DFT results

When MoV4S8 (space group P6_3/mmc, #194) is calculated with r2SCAN, the mean Bader effective charge Q_B of V is 1.41 e, the mean Bader effective charge Q_B of Mo is 1.45 e and the mean Bader effective charge Q_B of S is -0.89 e.

When La2Rh2In (space group Immm) is calculated with r2SCAN, the In 5s PDOS per atom integrated over occupied states is 1.1, the occupied In 5s band center relative to the Fermi level is -6.03 eV, the In 5p PDOS per atom integrated over occupied states is 2.0 and the occupied In 5p band center relative to the Fermi level is -2.27 eV.

When SrLaPt8B2 (space group P6/mmm) is calculated with r2SCAN, the DOS at E_F is 0.28 per eV per atom.

When Al2AuRh (space group Amm2, #38) is calculated with r2SCAN, the mean Bader effective charge Q_B of Rh is -2.38 e, the mean Bader effective charge Q_B of Au is -1.49 e and the mean Bader effective charge Q_B of Al is 1.94 e.